| Compound | Case | Functional | Remark | Result |
|---|---|---|---|---|
| the aqueous cleavage of the Si-N bond of Si(OH)-NH at a corner of the cage Si4(NH)6, whose other corners bear H (a cluster model of silicon nitride) by water (helped by H3PO4) | 3 further explicit waters, etchant at 1 mol/L, associative path | ωB97M-V/SMD//B3LYP-D4 | this method missed its lab check; the change with temperature is unreliable; ωB97M-V's Si-N barriers are far below those from measured etch rates | activation free energy at 80 °C (largest rise from the reactants or any earlier minimum) 53.1 kJ mol⁻¹; log10 of the pseudo-first-order Eyring rate constant per bond in s⁻¹ at 80 °C and 1 mol/L etchant 5.0; activation free energy at 160 °C (largest rise from the reactants or any earlier minimum) 54.3 kJ mol⁻¹; log10 of the pseudo-first-order Eyring rate constant per bond in s⁻¹ at 160 °C and 1 mol/L etchant 6.4 |
| Si_S defect in a free-standing 2H-MoS₂ monolayer | - | r²SCAN+rVV10 | not checked against measurements | formation energy when neutral (from diamond-structure Si and α-S) 3.76 eV |